Simulation summary

binary-encounter-Bethe (BEB) theory on G0W0 levels//ωB97X-D3(BJ) run on gaseous NbCl5(NH3), name: amminepentachloroniobium (remark: not checked against measurements) finished: total electron impact ionisation cross-section at 100 eV = 24.2 Å², total electron impact ionisation cross-section at 200 eV = 18.8 Å², total electron impact ionisation cross-section at 500 eV = 10.8 Å², total electron impact ionisation cross-section at 1000 eV = 6.47 Å²